Computed values

According to r²SCAN, W diffusion via vacancies in VN [P-6m2] (at a V lattice site with a paired V vacancy, rich limits bounded by the pure elements or by spontaneously forming vacancies, no competing compounds included) (remark: this method missed its lab check; diffusion in real samples may be far faster) has an activation energy of diffusion with equilibrium vacancies (V-rich) of 7.97 eV and an activation energy of diffusion with equilibrium vacancies (N-rich) of 5.26 eV.
At the rev-vdW-DF2 on r2SCAN+rVV10 geometries level, one Bi atom on freestanding single-layer h-BN with an isolated B monovacancy (remark: the same calculation in r2SCAN+rVV10 missed its lab check) shows a binding energy (at its deepest site, against the free atom, positive if bound) of 7.54 eV and an energy relative to an adatom on the pristine sheet (at its deepest site) of -7.36 eV.
According to r2SCAN with semicore states, an In atom (bonded to 5 O at 2.06 to 2.25 Å) in InGaZnO₄ (amorphous, low density, 5.24 g/cm³) (pristine, quenched model 5) (remark: such values missed their lab check, which had only other elements; a learned potential made the glass) has a quadrupole coupling C_Q of ¹¹⁵In of -169 MHz.
According to ωB97X-D3(BJ), gaseous MoCl3(PMe3)2 (name: trichlorobis(trimethylphosphine)molybdenum) has a zero-point energy of 6.405 eV.